{"formula": "B1 Ir1 Ni2 Sc1", "sg": "P4/mmm, tetragonal", "xc": "r2SCAN", "occupation n_2p per B atom": 2.9, "centroid of the occupied B 2p PDOS (EF = 0) [eV]": -5.18}